Simulation summary

compound  case  method  remark  result
monoclinic HfO2(-111) hydroxylated to 2.3 OH/nm² at terminal sites and 2.3 OH/nm² at bridging sites  reaction O-H* + Hf(NMe2)4 → O-Hf(NMe2)3* + HNMe2 (Hf(NMe2)4 = tetrakis(dimethylamido)hafnium) at a full inhibitor layer of aniline (bound by aniline + OH* → C6H6N* + H2O; 4.6 per nm²), less one molecule per cell,, 1.31 nm² supercell  HSE06-D3(BJ)//r2SCAN+rVV10  not checked against measurements  reaction energy from the separated reactants to the separated products 1.41 eV
amorphous Si3N4 surface with 4.3 NH2 nm⁻² and 4.3 NH nm⁻²  reaction [C9H21NO3Si]H* + HfCl4 → [C9H21NO3Si]HfCl3* + HCl at a full inhibitor layer of (3-aminopropyl)triethoxysilane (bound by APTES → SiC9H22NO3* + H*; 1.7 per nm²), less one molecule per cell,, 1.16 nm² supercell  HSE06-D3(BJ)//r2SCAN+rVV10  not checked against measurements; its edge-sharing tetrahedra may be unusually reactive; one patch of a glass that a learned potential made; the slab has a lower form  reaction energy from the separated reactants to the separated products -0.43 eV
OH-terminated hexagonal La2O3(0001) at a coverage of 10.0 OH nm⁻²  reaction HfCp(NMe2)3 → Hf(C5H5)(NMe2)2* + NMe2* (HfCp(NMe2)3 = (cyclopentadienyl)tris(dimethylamido)hafnium), 1.20 nm² supercell  rev-vdW-DF2//r2SCAN+rVV10  not checked against measurements; the slab has a lower form; the surface has many forms, and lower ones may exist  reaction energy with the products still adsorbed, referenced to the separated reactants -1.55 eV
H-terminated Si0.5Ge0.5(100)-(2×1) (one H per dimer atom)  reaction Ge-H* + RuCp2 → Ge-Ru(C5H5)* + CpH (RuCp2 = bis(cyclopentadienyl)ruthenium), 1.22 nm² supercell  optB88-vdW//r2SCAN+rVV10  not checked against measurements; one random arrangement of the alloy  reaction energy with the products still adsorbed, referenced to the separated reactants 0.80 eV; reaction energy from the separated reactants to the separated products 1.62 eV; energy required to desorb the gaseous product 0.83 eV